{"compound": "orthorhombic InS", "system": "Pd substituting for In, 1 in every 16 substituted", "method": "PBEsol+DMFT", "largest lasting magnetic moment of any d shell in the paramagnetic regime [μB]": 0.193, "max. instantaneous d moment [μB]": 0.817}
{"compound": "Sc-Ir compound Sc₄Ir₃", "space_group": "R3̄m", "system": "(0001) surface, 14.6 Å thick film", "method": "r2SCAN+SOC", "computed band gap Eg [eV]": 0.00}